Calculated properties

PBEsol predicts that grain-boundary diffusion of Cl in the Σ9 (114)[1-10] symmetric tilt boundary of bcc Mo (remark: the same calculation in r2SCAN missed its lab check) has an excess energy of Cl on a substitutional site over the most favorable Cl configuration there of 0.66 eV, an energy of the Cl–vacancy complex on Mo sites above the most stable Cl configuration there of 1.55 eV and a relative energy of the Cl interstitial or interstitialcy, referenced to the most stable Cl state there of 0.00 eV.